DFT results

Calculations on tetragonal CuZnHgBSe4 (I-4) with HSE06 yield a heat of formation of -0.40 eV per atom.

With LAK, we obtain for cubic YTiIrZn (F-43m) (at the lattice parameters of YScIrZn) a N(E) within ~0.2 eV of EF of 0.609 states/eV per atom and an avg. Fermi velocity vF of 2.777 10⁵ m/s.

With r2SCAN, we obtain for tetragonal PtCu2Zn3 (P4/mmm) (at the lattice parameters of PtAu2Zn3) (remark: without LO-TO splitting) a highest-frequency Γ mode without LO–TO splitting of 153 1/cm.

With DSH, we obtain for trigonal ordered Sn0.6Ge0.4S2 (P-3m1) (under biaxial strain of -2.4% in the (0001) plane, other dimensions fixed) a calculated Eg^dir of 2.142 eV.

With HSEsol, we obtain for rhombohedral K2LiP (R3m) an atomic volume of 28.1 A^3/atom.

Calculations on orthorhombic ordered Zn0.4Cd0.6S0.2Se0.8 (Imm2) ((001) in-plane biaxial strain of +0.75%) with HSE06 yield a lowest optical-branch frequency at the BZ center (negative for an imaginary mode) of 40.76 1/cm.

Calculations on orthorhombic Cs2PbClI3Br2 (Fmm2) with HSE06 (remark: doubtful) yield a mh* (harmonic average over directions) of 0.794 mₑ.

Calculations on hexagonal TiAl2 (P6222) with HSE06 yield a lowest optical-branch frequency at the BZ center (negative for an imaginary mode) of -105.6 1/cm.